First-principles data

Task: estimate the harmonic transition-state theory on rev-vdW-DF2 result for the reaction Ir(EtCp)(chd)* → Ir(cyclo[C(CHCH3)CHCHCHCH])(chd)* + H* on Ir(111) precovered with 3.7 NH per nm² (1.61 nm² cell, chd: 1,3-cyclohexadiene) (remark: this method missed its lab check on clean surfaces' barriers; the layer has a lower arrangement that the search missed; the search may have missed a lower arrangement of the layer; may be too fast, as any rise to the separated fragments isn't counted).
Answer: log10 of the forward rate constant in s⁻¹ (200 °C) 1.8, log10 of the forward rate constant in s⁻¹ (300 °C) 3.7 and log10 of the forward rate constant in s⁻¹ (400 °C) 5.1

Task: estimate the harmonic transition-state theory on RPBE//rev-vdW-DF2 result for *MoF5 → *MoF4 + *F on Mo(110) predosed with zinc to 14.3 atoms nm⁻² (slab cell with a surface area of 1.12 nm²) (remark: the barrier may be too high, as the path starts above the reactants' lowest state; may be too fast, as any rise to the separated fragments isn't counted).
Answer: log10 of the forward rate constant in s⁻¹ (200 °C) 13.0, log10 of the forward rate constant in s⁻¹ (300 °C) 13.1, log10 of the forward rate constant in s⁻¹ (400 °C) 13.1 and log10 of the reaction probability per collision from the gas (300 °C) -5.6